Computed values

Task: estimate the DFT (r2SCAN) result for WRu2Al [Fm-3m] (remark: without LO-TO splitting).
Answer: highest zone-center phonon 315 cm⁻¹

Task: estimate the rSCAN result for hexagonal diamond Si [P63/mmc] (+0.8% uniaxial strain along [11-20]).
Answer: computed smallest direct gap 1.250 eV
Experiment gives unstrained Si (phase not stated) a smallest direct gap of 3.4 eV (4.2 K, at Γ point).

Q: What does DFT (PBEsol) give for trigonal zirconium niobium nitride (ZrNbN) [P3m1]?
A: The density is 7.530 g/cm³, the mean distance to the nearest neighbour is 2.201 Å, the lattice constant a is 3.167 Å, the lattice constant c is 5.030 Å and the mean distance from the Nb site to its 3 nearest neighbours is 2.182 Å.

Task: estimate the DFT (r2SCAN) result for CaC2-type BaO2 (+2.4% (001) biaxial strain, out-of-plane dimension fixed).
Answer: energy relative to the unstrained cell 10.32 meV/atom and mean in-plane stress, positive in tension 4.247 GPa